Simulation summary

We ran DFT (r2SCAN) on Si: silicon with 1 B and 1 H added, and 3 Si removed, structure d16d04 and found that its energy from the start is -0.55 eV.
We ran DFT (r2SCAN) on HfO2: monoclinic HfO2 with 3 C and 1 Ti added, and 1 Hf and 1 O removed, in charge state +2, structure 846b5d and found that its energy from the start is -2.99 eV.
We ran PBEsol on GaN: GaN with 1 Mg and 1 Zn added, and 2 Ga and 1 N removed, structure 826910 and found that its energy from the start is -1.04 eV.
We ran PBEsol on Al2O3: α-Al2O3 with 1 Hf, 2 O and 1 H added, and 1 Al removed, in charge state +2, structure 185eae and found that its energy from the start is -1.20 eV.